Computed values

We ran r2SCAN+rVV10 on Na₅CeS₄ in Immm and found that its calculated VBM–CBM gap is 0.99 eV.
We ran HSE on SbTe₂ in Cmce and found that its calculated VBM–CBM gap is 0.00 eV.